DFT results

Calculations on NaCa2Fe2O5 in C2 with r2SCAN+U yield an enthalpy of formation of -2.29 eV/atom.
With r2SCAN+rVV10, we obtain for B1 Cs1 Se3 Sn1 in Cc an enthalpy of formation of -0.55 eV/atom.
With r2SCAN+rVV10, we obtain for Mn1 Ni1 Sb2 in P-3m1 an enthalpy of formation of -0.22 eV/atom.
With r2SCAN+U+rVV10, we obtain for Cl6 Li1 Mn1 Ti1 in P312 an enthalpy of formation of -1.85 eV/atom.